Calculated properties

Formula & Case & Theory & Remark & Ionization energy (IE) from the bulk VBM to the mean vacuum level of the two faces [eV] \\
\hline
a free-standing (-101) film of 8 cation layers cut from monoclinic (P21/c) HfO2 & with 2 H2O taken up on each face per 35 Å² cell & one-shot HSE06 on r2SCAN+rVV10 orbitals and geometries & this method missed its lab check; sensitive to the arrangement of H; the k-mesh can miss a band edge & 7.29 \\
a free-standing (011) film of 8 cation layers cut from monoclinic (P21/c) ZrO2 & with 1 × (O replaced by 2 F) on each face per 38 Å² cell & r2SCAN+rVV10 & the same calculation in HSE06 missed its lab check; the k-mesh can miss a band edge & 8.22 \\